DFT results

compound	symmetry	system	theory	result
calcium manganese sulfide (Ca5MnS6)	No. 12	T = 300 K	DFT-r2SCAN	phonon thermal conductivity (κph) 3.6 W m-1 K-1; phonon thermal conductivity of the isotopically pure crystal 3.6 W m-1 K-1; κ_lat (grain size 100 nm) 2.6 W m-1 K-1; thermal diffusivity of the lattice 2.1 mm²/s; ρc_v 1.73 MJ/(m³ K); heat-capacity-weighted anharmonic linewidth (% of frequency) 3.8
barium cadmium phosphide (BaCd2P2)	No. 164	T = 300 K	r2SCAN+rVV10	phonon thermal conductivity (κph) 5.6 W m-1 K-1; phonon thermal conductivity of the isotopically pure crystal 5.8 W m-1 K-1; κ_lat (grain size 100 nm) 3.4 W m-1 K-1; thermal diffusivity of the lattice 3.6 mm²/s; ρc_v 1.55 MJ/(m³ K); heat-capacity-weighted anharmonic linewidth (% of frequency) 1.2
YBiO3	R-3	at 300 K	DFT-r2SCAN	phonon thermal conductivity (κph) 3.3 W m-1 K-1; phonon thermal conductivity of the isotopically pure crystal 3.3 W m-1 K-1; κ_lat (grain size 100 nm) 2.4 W m-1 K-1; thermal diffusivity of the lattice 1.4 mm²/s; ρc_v 2.27 MJ/(m³ K); heat-capacity-weighted anharmonic linewidth (% of frequency) 4.1
barium chromium tungsten oxide (Ba3Cr2WO9)	No. 194	T = 600 K	r2SCAN+U	phonon thermal conductivity (κph) 3.3 W m-1 K-1; phonon thermal conductivity of the isotopically pure crystal 3.4 W m-1 K-1; κ_lat (grain size 100 nm) 2.5 W m-1 K-1; thermal diffusivity of the lattice 1.1 mm²/s; ρc_v 2.93 MJ/(m³ K); heat-capacity-weighted anharmonic linewidth (% of frequency) 2.7
gadolinium zinc aluminum sulfide (Gd3ZnAlS7)	No. 173	T = 600 K	DFT-r2SCAN	κL,a 0.71 W m-1 K-1; b-axis lattice thermal conductivity 0.71 W m-1 K-1; κL,c 1.1 W m-1 K-1
CoBr2	P-3m1	at 300 K	r2SCAN+U+rVV10	phonon thermal conductivity (κph) 3.5 W m-1 K-1; phonon thermal conductivity of the isotopically pure crystal 3.6 W m-1 K-1; κ_lat (grain size 100 nm) 2.9 W m-1 K-1; thermal diffusivity of the lattice 2.2 mm²/s; ρc_v 1.62 MJ/(m³ K); heat-capacity-weighted anharmonic linewidth (% of frequency) 2.9
Gd2MoO3(SeO3)3	No. 2	T = 300 K	DFT-r2SCAN	phonon thermal conductivity (κph) 3.4 W m-1 K-1; phonon thermal conductivity of the isotopically pure crystal 3.4 W m-1 K-1; κ_lat (grain size 100 nm) 2.3 W m-1 K-1; thermal diffusivity of the lattice 1.4 mm²/s; ρc_v 2.33 MJ/(m³ K); heat-capacity-weighted anharmonic linewidth (% of frequency) 1.6
Li3GaSiO5	No. 33	T = 600 K	DFT-r2SCAN	κL,a 5.0 W m-1 K-1; b-axis lattice thermal conductivity 3.9 W m-1 K-1; κL,c 6.9 W m-1 K-1